{"formula": "Cu₃Sn₄", "sg": "C2/m", "xc": "r²SCAN", "reflectance (450 nm) [%]": 71, "reflectance (550 nm) [%]": 77, "reflectance (633 nm) [%]": 78, "reflectance (650 nm) [%]": 78}